r2SCAN+rVV10 run on non-crystalline Hf2Si2O5N2, reaction Hf-N + H2 → Hf-H + H-N of one molecule with one Hf-N bond, at one 2.01 Å bond picked for a low transition state, with the attacked Hf bonded to 3 O and 2 N, and the leaving N to 4 Hf at angles of 96°, 103° and 151° to the bond, at the transition state (remark: a learned potential made the glass; the attacked bond doesn't fully break) finished: imaginary wavenumber with the rest of the glass held still = 971 cm-1, distance from the attacked Hf to the leaving N = 2.09 Å, distance from the attacked Hf to the molecule's attacking H = 2.11 Å, distance from the molecule's attacking H to the transferred H = 0.98 Å, distance from the leaving N to the transferred H = 1.42 Å